Simulation summary

Q: What does HSE06 on r2SCAN+rVV10 geometries give for a freestanding anatase (I41/amd) TiO2 (101) slab with 6 cation layers (bare surfaces) (remark: not checked against measurements; the k-mesh can miss a band edge)?
A: The electron affinity E_vac − EC (bulk EC, avg. of both faces) is 4.80 eV.

Q: What does HSE06 on r2SCAN+rVV10 geometries give for a free-standing (100) slab of polar orthorhombic (Pca21) Hf0.5Zr0.5O2 with 6 cation layers (polarization along c, alternating Hf and Zr planes, 1 O per 26 Å² cell on each surface replaced by 2 Cl each) (remark: not checked against measurements; the k-mesh can miss a band edge)?
A: The electron affinity (EA) based on the bulk conduction band edge, on the face with positive polarisation charge is 4.16 eV and the electron affinity (EA) based on the bulk conduction band edge, on the face with negative polarisation charge is 4.49 eV.

Q: What does r2SCAN+rVV10 give for a free-standing (111) film of 5 cation layers cut from polar orthorhombic (Pca21) HfO2 (polar axis c, at +1.5% biaxial strain, bare) (remark: not checked against measurements; the k-mesh can miss a band edge)?
A: The electron affinity (EA) based on the bulk conduction band edge, on the face with positive polarisation charge is 1.56 eV and the electron affinity (EA) based on the bulk conduction band edge, on the face with negative polarisation charge is 3.38 eV.

Q: What does one-shot HSE06 on r2SCAN+rVV10 orbitals and geometries give for free-standing rs-MgO(210) (bulk space group Fm-3m, thickness of 16 cation layers) (2 adsorbed HF per face in a 2×1 cell (39 Å²)) (remark: not checked against measurements; sensitive to the arrangement of H; the k-mesh can miss a band edge)?
A: The electron affinity E_vac − EC (bulk EC, avg. of both faces) is 0.57 eV.

Task: estimate the one-shot HSE06 on r2SCAN+rVV10 orbitals and geometries result for a free-standing (110) film of 12 cation layers cut from polar orthorhombic (Pca21) ZrO2 (polar axis c, bare) (remark: not checked against measurements; the k-mesh can miss a band edge).
Answer: electron affinity E_vac − EC (bulk EC, avg. of both faces) 1.25 eV

Task: estimate the one-shot HSE06 on r2SCAN+rVV10 orbitals and geometries result for an unsupported 6-cation-layer slab model of the rutile (P42/mnm) SnO2 (101) surface (Cl substituted for O at 2 Cl per O, 1 O replaced per 27 Å² on each face) (remark: not checked against measurements; a one-shot gap may be too wide; the k-mesh can miss a band edge).
Answer: E_vac − E_CBM averaged over both faces 6.27 eV and calculated E_gap (counting any surface states) 2.1 eV

Q: What does one-shot HSE06 on r2SCAN+rVV10 orbitals and geometries give for a free-standing (10-10) film of 6 cation layers cut from wurtzite (P63mc) ZnO (2×1 cell, with 3 H2O taken up on each face per 34 Å² cell) (remark: not checked against measurements; some molecules are loosely bound and turn easily; sensitive to the arrangement of H; the k-mesh can miss a band edge)?
A: The electron affinity E_vac − EC (bulk EC, avg. of both faces) is 4.62 eV.

Q: What does one-shot HSE06 on r2SCAN+rVV10 orbitals and geometries give for an unsupported (0001) slab of corundum-type α-Ga2O3 (space group R-3c) containing 6 cation layers (indexed with a = 5.0 Å, b = 5.0 Å, c = 13.4 Å, coverage of 1 H2O per 22 Å² on each surface) (remark: not checked against measurements; sensitive to the arrangement of H; the k-mesh can miss a band edge)?
A: The electron affinity E_vac − EC (bulk EC, avg. of both faces) is 4.19 eV.

Q: What does one-shot HSE06 on r2SCAN+rVV10 orbitals and geometries give for a free-standing (10-10) film of 6 cation layers cut from wurtzite (P63mc) AlN (2×1 cell, with 3 H2O taken up on each face per 31 Å² cell) (remark: not checked against measurements; some molecules are loosely bound and turn easily; sensitive to the arrangement of H; the k-mesh can miss a band edge)?
A: The electron affinity E_vac − EC (bulk EC, avg. of both faces) is 1.42 eV.